Computed values

amorphous InGaZnO4 (a-InGaZnO4), In atom (bonded to 6 O; 3.98 Å from the defect) at an O vacancy holding one H (charge -1; as H on metal; the missing O was bonded to 2 Ga and 1 Zn; nearest metals Ga at 1.9 Å, Zn at 2.1 Å, Ga at 2.7 Å, Ga at 3.1 Å and Zn at 3.4 Å); HSE06 on r2SCAN geometries (remark: such values missed their lab check, which had only other elements; a learned potential made the glass; it may ionize in a larger cell; metals trap two of the electrons, and in HSE06 such forms are almost never as stable as charge +1); quadrupole coupling C_Q of ¹¹⁵In 163 MHz